Computed values

We ran r²SCAN+D3(BJ) on TaMo3SSe7 (Pm) and found that its avg. NN distance at the Ta site (6 neighbors) is 2.559 Å. When AgAsF4 (Pmn21) is calculated with r²SCAN, the effective mass of electrons is 0.78 m0. When Zr3Mn2Cu (Cmmm) is calculated with PET-OMat-S (machine-learned potential), the incompressibility is 120 GPa. When CaBi2ZrO6 (R3) is calculated with MACE-MPA-0+D3(BJ) (machine-learned potential), the E_f is -2.5 eV atom⁻¹. We ran MACE-MPA-0 (machine-learned potential) on Ti3Co2NiSi3 (Amm2) and found that its E_f is -0.8 eV atom⁻¹. We ran SCAN+rVV10 on MnP-type WP (Pnma) (+1.8% shear strain between [001] and [100]) and found that its computed electronic band gap is 0.0 eV. In the lab, unstrained WP (B31, Pnma) shows a band gap of 0 eV (a metal, no gap). When CsAlSe2 (C2/c) is calculated with GGA-PBEsol, the lowest zone-center optical phonon frequency (negative if imaginary) is 30.10 cm-1, the average ε_∞ is 4.120 and the directionally averaged long-wavelength refractive index is 2.030. When IrRh6Zn (P4/mmm) is calculated with GGA-PBEsol, the average volume per atom is 14 A^3/atom. When Ta2V3W (R-3m) is calculated with r²SCAN+D3(BJ)-ATM, the average volume per atom is 15 A^3/atom. We ran PET-OMat-S (machine-learned potential) on CuTi (Pm-3m) (on the lattice of CuHf) and found that its incompressibility is 69 GPa. We ran SOGGA on IrPtRh4Ni2Al8 (Imm2) and found that its E_f is -0.9 eV atom⁻¹. We ran r²SCAN+D3(BJ) on cristobalite-type PNO (I2_12_12_1) and found that its effective mass of electrons is 0.77 m0.